MACE-MPA-0 (machine-learned potential) run on tetragonal CoNi₂Ga (space group #123) finished: Hill shear modulus = 75.00 GPa, Young's modulus (Voigt–Reuss–Hill average) = 195.9 GPa, c11 = 208.9 GPa, c12 = 144.8 GPa, c13 = 139.1 GPa, c33 = 255.5 GPa